DFT results

PBE0-D3(BJ)//ωB97X-D3(BJ) gives the ligand redistribution SiH₂I₂(g) + BBr₃(g) → SiHBrI₂(g) + BHBr₂(g) (remark: not checked against measurements) a 298 K activation enthalpy for the singlet channel measured from the separated-reactant asymptote of 58.4 kJ/mol.
LAK ΔSCF on r²SCAN geometries gives an O atom (of a hydroxyl; neighbours Zn at 1.92 Å (which has 4 O), Zn at 2.11 Å (4 O), Zn at 2.21 Å (4 O); H at 0.976 Å; 0.98 Å from the defect) at interstitial H (charge +1; as a hydroxyl; nearest metals Zn at 2.4 Å, Zn at 2.4 Å, Zn at 2.4 Å, Zn at 2.7 Å and Ga at 2.7 Å) in amorphous Ga-Zn-O with Ga:Zn = 1:1 (remark: a learned potential made the glass; without the cell's charged background, about 0.2 eV higher per unit of positive charge) an O 1s chemical shift in binding energy, referenced to the average of all O sites in the defect-free film of 1.75 eV.
HISS gives Sb_Si in sinoite (disilicon dinitride oxide) (μ_tot(q = +1) = 0 μB, μ_tot(q = 0) = 1 μB) (remark: such values missed their lab check) a vertical transition energy for radiative electron capture, initial charge state +1 of 1.68 eV, a vertical photoionization energy for electron emission from charge state 0 of 5.57 eV, a classical (Franck-Condon) emission energy for radiative hole capture at charge 0 of 1.86 eV and an optical ionization energy (vertical) for hole detrapping from charge +1 of 5.75 eV.
r2SCAN gives the N_O-Si_Hf associate in ordered Hf₀.₅Zr₀.₅O₂ (Pc, no. 7) (polar orthorhombic phase, Hf and Zr in alternate (001) planes, charge +2, at a 4-fold site of O, C1 symmetry, atom: the defect's N, with 1 O, 1 Si and 1 Zr as neighbours) an ω_E (stiffest axis, all other atoms clamped) of 783 1/cm, a middle principal Einstein frequency of the atom with the rest of the lattice held fixed of 668 1/cm and a lowest vibrational wavenumber from the single-atom partial Hessian (all other atoms frozen) of 360 1/cm.
HSE06 gives the S_O-Y_Hf associate in monoclinic hafnium dioxide (charge 0, spin 1/2, on the O site with 3 Hf at a mean 2.08 Å, about C1 symmetry, nucleus: Hf with 7 O at 2.06 to 2.27 Å and 1 S at 2.76 Å, 2.76 Å from the atom with the most spin) (remark: this charge is never the stable one; the isotropic part lacks core polarization) a hafnium-177 hyperfine interaction tensor eigenvalue closest to zero of -9.90 MHz, an intermediate-magnitude principal value of the ¹⁷⁷Hf hyperfine tensor of -10.6 MHz and a principal component of A(¹⁷⁷Hf) with the largest absolute value of -11.1 MHz.
r2SCAN gives Re substituting for W in amorphous Ni₅₅W₄₅ (averaged over the different sites) (remark: not checked against measurements; a learned potential made the glass; only 1 site gave a value) a substitutional defect formation energy (bulk Re and bulk W reservoirs) of -0.12 eV.
LAK on r²SCAN geometries predicts that a Ga atom (with a share of the trapped electrons; neighbours O at 1.84, 1.98 and 1.98 Å; nearest metal Ga at 2.48 Å; 1.42 Å from the defect) at an O vacancy with one H 2.1 Å away (charge -1; as H on metal; the missing O was bonded to 2 Ga and 1 Zn; the metals nearest to the vacant site are Ga at 1.4 Å, Ga at 1.4 Å, Zn at 2.1 Å, In at 3.1 Å and Zn at 3.1 Å) in amorphous indium gallium zinc oxide with an atomic ratio of In:Ga:Zn = 1:1:2 (remark: such values missed their lab check; a learned potential made the glass; metals trap two of the electrons, and in HSE06 such forms are almost never as stable as charge +1) has a C_Q(⁷¹Ga) of -33.7 MHz and an asymmetry η_Q of the quadrupole coupling tensor of 0.78.
r²SCAN+rVV10 gives a shorted Hf₀.₅Zr₀.₅O₂-based FeCAP (Pca21 phase, (001) orientation) with CoSi₂(001) electrodes terminated by silicon (abrupt-interface monodomain model, ordered alloy, film thickness of 8 cation sheets, CoSi₂ in the fluorite structure epitaxially strained to the film, P vs. cubic fluorite) (remark: this method missed its lab check; the electrode is strained by up to 5.1%; includes any change in the interface's bonding) a change in the interfacial barrier E_C − E_F on ferroelectric switching (P away from minus toward the electrode) of 0.04 eV and an effective screening length of the electrodes of 0.003 Å.